DFT results

We ran r2SCAN+rVV10 on C14H10N4O6 (P21/c) and found that its C 2p PDOS per atom integrated over occupied states is 2.6, its occupied C 2p band centre relative to the VBM is -5.07 eV, its H 1s PDOS per atom integrated over occupied states is 0.6, its occupied H 1s band centre relative to the VBM is -6.46 eV, its O 2p PDOS per atom integrated over occupied states is 4.5 and its occupied O 2p band centre relative to the VBM is -3.55 eV.